{"compound": "SrZn2Ge2", "space_group": "I4/mmm", "system": "r2SCAN structure", "method": "LAK + Boltzmann transport with a constant mean free path", "remark": "the same calculation in r2SCAN missed its lab check", "ordinary weak-field Hall coefficient at 295 K (negative if electron-like) (field along a) [×10⁻¹⁰ m³/C]": 4.15, "ordinary weak-field Hall coefficient at 295 K (negative if electron-like) (field along c) [×10⁻¹⁰ m³/C]": 0.448, "ordinary weak-field Hall coefficient at 295 K (negative if electron-like) (averaged over directions) [×10⁻¹⁰ m³/C]": 2.92}
{"compound": "rutile SnO2", "space_group": "P42/mnm, no. 136", "system": "Ti_Sn defect, neutral defects at 1e20 cm⁻³", "method": "r2SCAN + T-matrix and Boltzmann transport", "remark": "this method missed its lab check", "mean phonon-defect scattering rate from the mass change alone (1.5 THz) [ns⁻¹]": 0.27, "mean phonon-defect scattering rate from the mass change alone (2 THz) [ns⁻¹]": 0.89, "mean phonon-defect scattering rate from the mass change alone (3 THz) [ns⁻¹]": 5.4, "mean phonon-defect scattering rate from the mass change alone (4 THz) [ns⁻¹]": 24, "mean phonon-defect scattering rate from the mass change alone (6 THz) [ns⁻¹]": 48, "mean phonon-defect scattering rate from the mass change alone (8 THz) [ns⁻¹]": 39}